Crystal	Space group	System	Theory	Remark	Result
Pca2₁ HfO2 with Al on 6.25% and Nb on 6.25% of the cation sites	-	(001) layer, -2% biaxial strain, one quasi-random Hf28Al2Nb2O64 structure, lowest polarization-inversion path found with no constraint on the path, 32 formula units	DFT (r2SCAN)	not checked against measurements; the path passes a structure below both polar states	energy barrier for polarization reversal 33.0 meV per formula unit
aqueous species GeCl2(OH)2²⁻	-	sawhorse geometry, spin singlet	B3LYP-D4/C-PCM with no outer waters	-	minimum bond length r_min(Ge–Cl) 2.775 Å; largest germanium–chlorine bond distance 2.790 Å; d(Ge–OH) 1.915 Å
bare wurtzite ZnO(10-10) surface	-	surface Zn atom (bonded to 3 O, and to N of the adsorbate; 0.3 Å above the adsorbate-free surface's top heavy atom) beside the adsorbed product of the step SiH3* → SiH2* + H* (earlier: SiH3(NiPr2) dissociates at its bond to NiPr2), surface concentration Γ = 0.75 nm⁻²	r2SCAN ΔSCF on r2SCAN+rVV10 geometries	its lab check passed, but had no case like this; the product may have lower forms	ΔBE(Zn 2p3/2) vs. the substrate peak 0.81 eV; Zn 2p3/2 BE shift from the substrate line (initial-state part only) 0.74 eV; Zn 2p3/2 final-state shift vs. the substrate line 0.07 eV
amorphous Ga-Zn oxide (Ga:Zn = 1:2)	-	O atom (bonded to 2 Ga; to 2 Ga and 1 Zn without the defect; 1.49 Å from the defect) at interstitial H (charge +1; as a hydroxyl; nearest metals Ga at 2.3 Å, Zn at 2.4 Å, Ga at 2.4 Å, Ga at 2.6 Å and Zn at 2.7 Å)	HSE06 on r2SCAN geometries	such values missed their lab check; a learned potential made the glass	C_Q(¹⁷O) -3.94 MHz
AlH3(N(CH3)3)* → AlH3* + N(CH3)3* on the Pt(111) surface	-	-	harmonic transition-state theory on rev-vdW-DF2	this method missed its lab check on barriers; the path may rise further; it probably has a faster way to split; only an estimate, as no saddle converged; further bonds break past the saddle	log10 of the forward rate constant in s⁻¹ at 200 °C 8.7; log10 of the forward rate constant in s⁻¹ at 300 °C 9.3; log10 of the forward rate constant in s⁻¹ at 400 °C 9.8; 300 °C reverse rate constant per site at unit coverages, log10(k/s⁻¹) -15.5; log10 of the reactive sticking coefficient at 300 °C -2.0
tantalum heminitride	P-31m, #162	Rh on the N site, lowest of the nonequivalent sites, elemental-reference or zero-vacancy-energy bounds for the rich limits, equilibrium with other compounds disregarded	optB86b-vdW on r2SCAN geometries	not checked against measurements	Rh impurity formation energy in the Ta-rich limit, referenced to bulk Rh 3.84 eV; Rh impurity formation energy in the N-rich limit, referenced to bulk Rh 6.94 eV
titanium(III) nitride	Fm-3m, #225	(111)[1-10] shear loading, all other σ_ij = 0	DFT (r2SCAN)	past the first instability in r2SCAN	stiffness of the softest long-wavelength acoustic mode at a shear strain of 21% 44.5 GPa
pristine (-111) facet of m-ZrO2	-	C atom (bonded to 2 H, C and Ga; C-C 1.53 Å, C-Ga 1.99 Å) of intact adsorbed GaEt3, surface concentration Γ = 0.75 nm⁻²	HSE06 ΔSCF on r2SCAN+rVV10 geometries	its lab check passed, but had no case like this	C 1s binding energy (referenced to the vacuum level of the adsorbate-free surface, calibrated to one measured line) 288.22 eV
Si(100)-(2×1), with one H on each dimer atom	-	reaction Si-H* + NiCp2 → Si-Ni(C5H5)* + CpH (ligand exchange on a hydrogen-ended surface), 1.18 nm² cell	HSE06-D3(BJ)//r2SCAN+rVV10	not checked against measurements; a spin crossing wasn't calculated; includes a rearrangement after desorption; its electronic state is in doubt	maximum uphill energy along the full pathway through desorption, from any state to any later one 1.20 eV
hafnium zirconate	Pc, #7	La-Sr pair (La(Zr)–Sr(Hf)), polar orthorhombic phase, Hf and Zr in alternate (001) planes, charge 0, spin 1/2, about C1 symmetry, nucleus: Sr with 8 O at 2.31 to 3.11 Å, part of the defect, 5.73 Å from the atom with the most spin	DD-PBE0 on HSE06 geometries	the defect's images may have set the spin's place	⁸⁷Sr QCC (eQV_zz/h) -48.6 MHz; atomic spin population (Voronoi partitioning) 0.000 electrons
reaction Ir(C2H4)2(Cp)* + H* → Ir(C2H4)2* + CpH* on Ir(100)	-	-	r2SCAN+rVV10//rev-vdW-DF2	the same calculation in rev-vdW-DF2 missed its lab check; only an estimate, as no saddle converged	activation barrier with respect to the separately adsorbed reactants 0.38 eV
a free-standing (010) film of 6 cation layers cut from polar orthorhombic (Pca21) HfO2	-	polar axis c, with 2 × (O replaced by 2 F) on each face per 26 Å² cell	PBEsol on r2SCAN+rVV10 geometries	not checked against measurements; it may have no barrier to the lower form; only metastable	E_surf (mean of both faces, relative to the crystal and free HF and H2O at 0 K) -1.0 J m⁻²; total energy referenced to the monoclinic (P21/c) bulk crystal and isolated HF and H2O at T = 0 K -202.4 meV per cation; absolute electrostatic potential energy difference between the vacuum regions on either side of the slab 0.00 eV
wurtzite aluminium nitride	P63mc, #186	Mg-Y pair (Mg(Al)–Y(Al)), charge +1, spin 1, about C1 symmetry, nucleus: Y with 5 N at 2.14 to 2.83 Å, part of the defect, 2.19 Å from the atom with the most spin	PBEsol on HSE06 geometries	-	atomic spin population (Voronoi partitioning) 0.048 electrons
amorphous Ga-Zn oxide (Ga:Zn = 2:1)	-	O atom (neighbours Ga at 1.86 Å (which has 4 O), Zn at 1.99 Å (4 O), Zn at 2.00 Å (4 O), Zn at 2.09 Å (4 O)), defect-free, quenched sample 1, 1 eV broadening, energy scale calibrated to ZnO's measured peak	r2SCAN with a full core hole	not checked against measurements; a learned potential made the glass	O K-edge XANES peak height (absolute cross section, peak 1 of 3) 1.31 Mb; oxygen K-edge photoabsorption cross section at peak 2 of 3 0.99 Mb; O K-edge absorption cross section at the 3rd of 3 peaks 0.35 Mb
clean W(110)	-	surface W atom (bonded to H and 10 W; level with the adsorbate-free surface's top heavy atom; one of 2 alike) beside the adsorbed product of the step NMe2* → MeN=CH2* + H* (earlier: NMe2 is adsorbed alone), surface concentration Γ = 0.88 nm⁻²	PBEsol ΔSCF on r2SCAN+rVV10 geometries	its lab check passed, but had no case like this; the product may have lower forms	W 4f7/2 binding energy (referenced to the Fermi level, calibrated to one measured line) 31.20 eV; ΔBE(W 4f7/2) vs. the substrate peak -0.19 eV
Ti2N	P42/mnm	B trapped at a vacancy of N, B next to 6 Ti	r2SCAN+rVV10 on rescaled r2SCAN geometries	not checked against measurements	interstitial B–vacancy binding energy without zero-point correction (positive = attractive) 1.92 eV; zero-point-corrected vacancy binding energy E_bind of interstitial B (ZPE from r2SCAN, positive when binding is favorable) 1.92 eV
wurtzite gallium mononitride	-	Mn-P pair (Mn(Ga)–P(N)), charge 0, spin 2, about C3v symmetry, nucleus: Ga with 4 N at 1.94 to 2.01 Å, 4.65 Å from the atom with the most spin	hybrid DFT (HSE06)	the isotropic part lacks core polarization	A_iso(⁶⁹Ga) 4.25 MHz; ⁶⁹Ga anisotropic hyperfine parameter b (A∥ = a + 2b) 0.30 MHz
amorphous mixed oxide of indium, gallium and zinc in the atomic proportions 4:1:1	-	Ga atom (neighbours O at 1.80, 1.83, 1.84 and 1.96 Å; nearest metal In at 3.06 Å; 2.61 Å from the defect) at an O vacancy (charge +2; the missing O was bonded to 2 In and 1 Ga; nearest metals In at 2.5 Å, Ga at 2.6 Å, In at 2.6 Å, In at 3.2 Å and In at 3.5 Å)	r2SCAN ΔSCF	not checked against measurements; a learned potential made the glass; without the cell's charged background, about 0.2 eV higher per unit of positive charge	Ga 2p XPS binding energy shift vs. the mean over Ga atoms in the defect-free film 0.36 eV
amorphous ternary oxide containing indium and gallium in a mole ratio of 3 to 1	-	O atom (bonded to 4 In; 2.44 Å from the defect) at two interstitial H from a split H2 (charge 0; as one H on metal and a hydroxyl; the metals nearest to either H are In at 1.9 Å, In at 2.4 Å, Ga at 2.4 Å, In at 2.5 Å and In at 2.9 Å)	HSE06 on r2SCAN geometries	such values missed their lab check; a learned potential made the glass	C_Q(¹⁷O) 2.61 MHz
reconstructed a-InGaZnO4 surface with OH, further modified with 1.7 HCl per nm²	-	recoil ejection of Cl from the surface, Cl recoil perpendicular to and away from the surface, outermost site, 1 Cl–Ga surface bond, cell area 1.16 nm², 0 K	r2SCAN molecular dynamics	not checked against measurements; a learned potential made the glass	energy threshold for recoil-induced ejection (E_thr) 5.18 eV; threshold recoil energy normalized to the frozen-atom removal energy 1.13
RuCp2 adsorbed on bare β-Si3N4(10-10)	-	intact molecule, surface coverage 0.76 nm^-2	rev-vdW-DF2//r2SCAN+rVV10	not checked against measurements	adsorption energy E_ads (negative = exothermic) -1.86 eV
4H-carborundum	-	C-O pair (C(i)–O(i)), M_tot = 0 μ_B at q = +2, M_tot = 1 μ_B at q = +1	HISS	such values missed their lab check	relaxation energy in charge state +2, from the equilibrium geometry of charge state +1 0.49 eV; Huang–Rhys factor in charge state +2, starting from the geometry of charge state +1 5.8; accepting-mode phonon energy ħΩ for charge state +2, along the +2/+1 configuration coordinate 78 meV; relaxation energy in charge state +1, from the equilibrium geometry of charge state +2 0.48 eV; Huang–Rhys factor in charge state +1, starting from the geometry of charge state +2 5.8; accepting-mode phonon energy ħΩ for charge state +1, along the +2/+1 configuration coordinate 78 meV
HfSi2	Cmcm	free-standing 1.48 nm diameter [100] nanowire, 39 atoms per repeat, as Hf13Si26	RPBE on rescaled r2SCAN geometries	this method missed its lab check on elements' work functions; partly reconstructed from the ideal cut	work function 3.94 eV
clean Al(111)	-	Si atom (bonded to 2 N and 2 C) of intact adsorbed SiMe2(NMe2)2, surface concentration Γ = 0.91 nm⁻²	PBEsol ΔSCF on r2SCAN+rVV10 geometries	not checked against measurements; the hole is probably overscreened in this small cell	core-level Si 2p3/2 binding-energy shift (relative to Si bonded to 2 N and 2 C in gaseous SiMe2(NMe2)2, after adding the adsorbate-free surface's work function) 0.27 eV
nickel monosilicide	Pnma, #62	Sb on the Ni site	optB86b-vdW on r2SCAN geometries	not checked against measurements	Sb impurity formation energy, referenced to bulk Sb and bulk Ni 4.94 eV
gaseous ScCl2(OSiMe3)	-	name: dichloro(trimethylsiloxo)scandium	binary-encounter-Bethe (BEB) theory on Hartree-Fock orbitals with an ωB97M-V threshold	not checked against measurements	electron-impact TICS at 12 eV 0.379 Å²; electron-impact TICS at 15 eV 2.40 Å²; electron-impact TICS at 20 eV 7.75 Å²; electron-impact TICS at 30 eV 15.0 Å²; electron-impact TICS at 50 eV 20.8 Å²; electron-impact TICS at 70 eV 22.1 Å²
reaction CHC* → CH* + C* on Al-terminated D023-ZrAl3(110)	-	-	r2SCAN+rVV10//rev-vdW-DF2	not checked against measurements	reaction energy with each species adsorbed separately -0.19 eV
aqueous conversion of [Co(C2H4O7P2)(H2O)3]⁻ (octahedral, quintet, ligand bound by 1 alcohol O and 2 phosphoryl O, protonated at phosphoryl O) to [Co(C2H5O7P2)(OH)(H2O)3]⁻ (octahedral, singlet, ligand bound by 2 phosphoryl O, protonated at alcohol O and phosphoryl O)	-	balanced by liquid water; ligand, in any protonation state: 1-hydroxyethane-1,1-diphosphonate	ωB97M-V/SMD//B3LYP-D4 with 12 explicit outer waters and a learned potential's vibrations	not checked against measurements; unsure by about 10 kJ/mol; a ligand is largely a radical, so the oxidation state is only formal	standard Gibbs energy change at 25 °C 11.0 kJ/mol
isolated W adatom on 2 ML of pseudomorphic Re on Ru(0001)	-	-	r2SCAN+rVV10	this method missed its lab check on metal adatoms; the added element's arrangement is assumed	atomic adsorption energy with respect to the isolated atom (negative means binding) -6.257 eV
near-surface P diffusion into the Si-terminated IrSi(011) slab	-	b < a < c, 1.3 P/nm², surface to ≤ 2.15 Å subsurface, most stable sites	rev-vdW-DF2	not checked against measurements; a lower route may have been missed; the saddle leads to a state with a displaced host atom	E_a (overall, without ZPE) 2.45 eV; ZPE correction to E_a 0.01 eV; ν_0(300 °C) 2.6e+12 s⁻¹
α-cristobalite SiO2(101) with 4.9 single silanols per nm²	-	band of the Si-O stretch of OH bonded to Si (mixed with the motion of the slab's own bonds; 2 modes per cell) at the reacting site after the step O-H* + Si(nPr)Cl3 → O-Si(nPr)Cl2* + HCl, 1.6 nm² cell	DFT (PBEsol)	such values missed their lab check in r2SCAN+rVV10; the product may have lower forms	intensity-weighted band center in the harmonic approximation 959 cm^-1
an O vacancy near the interface of amorphous SiO2 on β-Ga2O3(-201)	-	5.8 Å into the amorphous SiO2 from interface 2, at a site bonded to 2 Si	hybrid DFT (HSE06)	one site in one model; this method missed its lab check	A_iso(29Si) of the atom with the highest spin population, q = +1 -1142.9 MHz